Computed values

According to r2SCAN+rVV10, an SnS-type monolayer of SnGeS2 (Ge and S above, Sn and S below) (uniform polarization reversal at fixed lattice, s is the path length over all atoms) (remark: not checked against measurements) has a polar displacement of the metal atoms along the armchair direction at s = 1.49 Å of -0.31 Å, a polar displacement of the metal atoms along the armchair direction at s = 1.72 Å of -0.47 Å and a polar displacement of the metal atoms along the armchair direction at s = 1.95 Å of -0.58 Å.